DFT results

formula & case & functional & remark & result \\
\hline
bare TiN(100) & reaction Mo(CO)6 → Mo(CO)5* + CO* at a full inhibitor layer of butylphosphonic acid (bound by BuPO3H2 → PC4H10O3* + ½ H2; 5.6 per nm²), 1.78 nm² cell, gas at 10 Pa & transition-state theory on rev-vdW-DF2//r²SCAN+rVV10 & not checked against measurements; a surface atom is drawn up, over an unknown barrier; from a constrained structure, not a true saddle; its electronic state is in doubt; the final products' energy is unknown; with estimated vibrations & log10 of the net turnover frequency in s⁻¹ at 150 °C, neglecting competing reactions -108.2; log10 of the net turnover frequency in s⁻¹ at 250 °C, neglecting competing reactions -87.9; log10 of the net turnover frequency in s⁻¹ at 350 °C, neglecting competing reactions -74.1 \\
amorphous SiO2 with 4.1 OH per nm² & reaction [C7H5O2]* + MoCl5 → Cl* + [C7H5O2]MoCl4 at a full inhibitor layer of benzoic acid (bound by PhCOOH + OH* → C7H5O2* + H2O; 3.4 per nm²), less one molecule per cell,, 1.45 nm² cell, gas at 10 Pa & transition-state theory on r²SCAN+rVV10 & not checked against measurements; one patch of a glass that a learned potential made; the slab has a lower form; with estimated vibrations & log10 of the net turnover frequency in s⁻¹ at 250 °C, neglecting competing reactions -10.4; log10 of the net turnover frequency in s⁻¹ at 400 °C, neglecting competing reactions -8.4; log10 of the net turnover frequency in s⁻¹ at 550 °C, neglecting competing reactions -7.1 \\
OH-terminated amorphous HfO2 (6.7 OH nm⁻²) & reaction C2H3O2* + H2O → AcOH + OH* at a full inhibitor layer of acetic acid (bound by AcOH + OH* → C2H3O2* + H2O; 6.7 per nm²), in-plane cell area 1.19 nm², pressure of the gas 10 Pa & transition-state theory on rev-vdW-DF2//r²SCAN+rVV10 & r2SCAN+rVV10 missed its lab check on layers' densities and losses; a lower path may exist; an unconfirmed saddle; one patch of a glass that a learned potential made; the loss may only thin the layer; the top comes before the co-reactant splits; with estimated vibrations & log10 of the net turnover frequency in s⁻¹ at 150 °C, neglecting competing reactions -5.5; log10 of the net turnover frequency in s⁻¹ at 250 °C, neglecting competing reactions -3.8; log10 of the net turnover frequency in s⁻¹ at 350 °C, neglecting competing reactions -2.7; log10 of the net turnover frequency in s⁻¹ at 450 °C, neglecting competing reactions -1.8 \\
W(110) (clean surface) & reaction Hf(NO3)4 → HfN4O12* (with its ring open) at a full inhibitor layer of aniline (bound by aniline → C6H6N* + ½ H2; 2.7 per nm²), less one molecule per cell,, in-plane cell area 1.48 nm², pressure of the gas 10 Pa & transition-state theory on r²SCAN+rVV10 & not checked against measurements; an upper limit; other bonds change too; with estimated vibrations & log10 of the net turnover frequency in s⁻¹ at 150 °C, neglecting competing reactions 4.1; log10 of the net turnover frequency in s⁻¹ at 250 °C, neglecting competing reactions 4.0; log10 of the net turnover frequency in s⁻¹ at 350 °C, neglecting competing reactions 4.0 \\